thiospinel CuPt2S4 (temperature: 300) was studied in Boltzmann equation in r²SCAN, where its mean phonon Γ/ω at 300 K (r2SCAN BTE) equals 1.68 % and its off-diagonal share of the lattice thermal conductivity at 300 K from r2SCAN Boltzmann transport equals 2.81 %.